| compound | space group | case | functional | remark | result |
|---|---|---|---|---|---|
| Ba2NiCu3Si2 | P3m1 | - | GGA-PBEsol | - | ΔH_f -0.33 eV per atom |
| cubic LaCoO3 | Pm-3m | - | r²SCAN | - | DOS near E_F (about ±0.2 eV) 0.829 states/eV per atom; electron spin polarization in an energy window around E_F -80.90 % |
| MoReSe4 | - | sheet, +0.5% uniaxial strain along a shortest lattice vector | WC | - | DOS near E_F (about ±0.2 eV) 0.429 states/eV per atom; strain energy E_s 0.347 meV atom⁻¹; 2D uniaxial stress σ (positive in tension) 0.444 N/m |
| Nd3FeSn | Pm-3m | on the lattice of Sc3FeSn | PBEsol+SOC | - | DOS near E_F (about ±0.2 eV) 3.502 states/eV per atom; largest local spin magnetic moment μ_spin 2.964 μB; maximum magnitude of the site-projected orbital moment 2.581 μB |
| C2H12Ga2N2 | P2_1/c | at 8 GPa | HSE06+D3(BJ) | - | CBM effective mass 1.19 m0 |
| Mn5CoZn4 | P4/mmm | - | PBEsol+SOC | - | net magnetization 1.72 μB/atom |
| MoCo4Pt | F-43m | - | r²SCAN | doubtful; without LO-TO splitting | maximum zone-center phonon frequency (no LO-TO splitting) 380 1/cm |
| Li3SbS3 | R-3 | +2% biaxial strain in the (0001) plane | r²SCAN | - | hole eff. mass (directional harmonic avg.) 0.890 m0; strain energy E_s 3.261 meV atom⁻¹; average in-plane stress (σ_xx + σ_yy)/2 (tensile > 0) 0.992 GPa |